Calculated properties

We ran PBE on rhombohedral Ca$_{8}$ZnSnO$_{10}$ (space group R$\bar{3}$m) and found that its density is 3.948 g/cm³, its mean distance to the nearest neighbour is 2.392 Å, its lattice constant a is 3.406 Å, its lattice constant c is 83.50 Å and its mean distance from the Sn site to its 6 nearest neighbours is 2.573 Å.
When trigonal SnSeTe (space group P3m1) is calculated with PBE+D3(BJ), the density is 6.638 g/cm³, the mean distance to the nearest neighbour is 2.897 Å, the lattice constant a is 4.129 Å, the lattice constant c is 5.511 Å and the mean distance from the Sn site to its 6 nearest neighbours is 2.917 Å.
When wurtzite BeO is calculated with PBE, the density is 2.956 g/cm³, the mean distance to the nearest neighbour is 1.657 Å, the lattice constant a is 2.713 Å, the lattice constant c is 4.407 Å and the mean distance from the O site to its 4 nearest neighbours is 1.659 Å. In the lab, it shows a density of 3.02 g/cm³ (bromellite) and a = 2.7, c = 4.38 Å (wurtzite).
When WSSe (space group Imm2) is calculated with PBE+D3(BJ), the density is 8.744 g/cm³, the mean distance to the nearest neighbour is 2.447 Å, the lattice constant a is 3.218 Å, the lattice constant b is 25.04 Å, the lattice constant c is 5.560 Å and the mean distance from the W site to its 6 nearest neighbours is 2.472 Å.
We ran PBE on fcc Ag (+1.2% uniaxial strain along [110]) and found that its density is 10.01 g/cm³, its mean distance to the nearest neighbour is 2.929 Å, its shortest distance from Ag to its first shell of neighbours is 2.929 Å, its longest distance from Ag to its first shell of neighbours is 2.968 Å and its mean transverse strain is -0.425 %. Experiment gives unstrained Ag (Fm-3m) a density of 10.5 g/cm³ (bulk).
We ran PBEsol on Au4AgIn2Sn (space group Pmm2) and found that its density is 12.93 g/cm³, its mean distance to the nearest neighbour is 2.791 Å, its lattice constant a is 3.446 Å, its lattice constant b is 4.386 Å, its lattice constant c is 10.57 Å and its mean distance from the Ag site to its 7 nearest neighbours is 2.880 Å.
When NiAs-type CrSb (space group P63/mmc) (spins alternating (10-10) planes) is calculated with PBEsol, the density is 7.422 g/cm³ and the mean distance to the nearest neighbour is 2.689 Å. When CrSb (hexagonal, P63/mmc) is measured, the density is 7.11 g/cm³ (298 K).
When cubic CoPb (space group Pm$\bar{3}$m) is calculated with PBEsol, the density is 12.95 g/cm³, the mean distance to the nearest neighbour is 2.809 Å, the lattice constant a is 3.244 Å and the mean distance from the Pb site to its 8 nearest neighbours is 2.809 Å.
When cubic Ba$_{4}$Sb$_{3}$ (space group I$\bar{4}$3d) is calculated with PBEsol, the density is 5.445 g/cm³, the mean distance to the nearest neighbour is 3.479 Å, the lattice constant a is 10.37 Å and the mean distance from the Sb site to its 8 nearest neighbours is 3.592 Å.
When monoclinic Pb$_{8}$SSe$_{5}$Te$_{2}$ (space group Pm) is calculated with rev-vdW-DF2, the density is 7.962 g/cm³, the mean distance to the nearest neighbour is 3.026 Å, the lattice constant a is 4.423 Å, the lattice constant b is 4.407 Å, the lattice constant c is 25.04 Å and the β of the conventional cell is 90.17 °.
We ran PBEsol on LaAgO2 (space group R-3m) and found that its density is 6.120 g/cm³, its mean distance to the nearest neighbour is 2.115 Å, its lattice constant a is 3.796 Å, its lattice constant c is 18.19 Å and its mean distance from the La site to its 6 nearest neighbours is 2.415 Å.
When triclinic Hf$_{3}$Se$_{2}$S$_{4}$ (space group P$\bar{1}$) is calculated with r2SCAN+D3(BJ), the density is 6.509 g/cm³, the mean distance to the nearest neighbour is 2.559 Å, the lattice constant a is 6.338 Å, the lattice constant b is 6.339 Å, the lattice constant c is 7.012 Å and the mean distance from the Hf site to its 6 nearest neighbours is 2.577 Å.
We ran PBE+D3(BJ) on tetragonal PbZrO$_{2}$I$_{2}$ (space group P4mm) and found that its density is 6.967 g/cm³, its mean distance to the nearest neighbour is 2.576 Å, its lattice constant a is 3.839 Å, its lattice constant c is 9.449 Å and its mean distance from the Pb site to its 4 nearest neighbours is 2.550 Å.
We ran r2SCAN on cubic YHg (space group Fm$\bar{3}$m) and found that its density is 8.397 g/cm³, its mean distance to the nearest neighbour is 3.059 Å, its lattice constant a is 6.118 Å and its shortest distance from Hg to another atom is 3.059 Å.
When rhombohedral LiNbO$_{3}$ (space group R3m) is calculated with PBEsol, the density is 3.997 g/cm³, the mean distance to the nearest neighbour is 1.898 Å, the lattice constant a is 5.507 Å, the lattice constant c is 7.016 Å and the mean distance from the Li site to its 12 nearest neighbours is 2.740 Å. As measured, LiNbO3 (trigonal 3m, R3c) has a density of 4.64 g/cm³ (single crystal).
We ran r2SCAN on monoclinic In$_{2}$GaAlN$_{4}$ (space group Cm) and found that its density is 6.071 g/cm³, its mean distance to the nearest neighbour is 1.976 Å, its lattice constant a is 11.02 Å, its lattice constant b is 3.314 Å, its lattice constant c is 5.813 Å and its β of the conventional cell is 99.88 °.